Calculated properties

A two-dimensional structure of platinum ditelluride was studied in PBEsol, where its ionization energy equals 4.76 eV.